DFT results

- Sr3CuCrO6 in C2/c: PBE+U lattice parameter a 9.375 Å, lattice constant b 9.929 Å, unit-cell parameter c 6.654 Å, lattice angle β of the conventional cell 93.30 degrees
- Cs3TaO8 in I-42m, No. 121: r2SCAN meta-GGA theoretical electronic band gap 3.90 eV